Calculated properties

hydroxylated α-Al₂O₃(0001) termination with 15.3 μ-OH/nm², Sn atom (bonded to 4 O, and to O of the surface) of intact adsorbed Sn(OMe)4, 0.73 nm⁻² coverage by PBEsol ΔSCF on r2SCAN+rVV10 geometries (remark: not checked against measurements) → core-level Sn 3d5/2 binding-energy shift (relative to Sn bonded to 4 O in gaseous Sn(OMe)4) -1.46 eV
fluorinated rutile SnO₂(110) surface (4.7 terminal F/nm², 4.7 bridging F/nm²), surface Sn atom (bonded to F and 5 O; 1.9 Å below the surface's top heavy atom; one of 6 alike) by HSE06 ΔSCF on r2SCAN+rVV10 geometries (remark: its lab check passed, but had no case like this) → Sn 3d5/2 CLS relative to the substrate component -0.10 eV
α-cristobalite SiO₂(101) with 4.9 Q³ silanols/nm², Sn atom (in Cl3H2HfO3Sn; bonded to 3 O, and to 2 O of the surface) of the adsorbed product of the step Sn-O-H* + HfCl4 → Sn-O-HfCl3* + HCl (earlier: SnCl4 binds at O-H and loses Cl as HCl, then H2O replaces the grafted group's Cl with OH, releasing HCl (three times)), 0.61 nm⁻² coverage by PBEsol ΔSCF on r2SCAN+rVV10 geometries (remark: not checked against measurements; the product may have lower forms) → ΔBE(Sn 3d5/2) vs. gas-phase SnCl₄ (reference Sn bonded to 4 Cl) -1.20 eV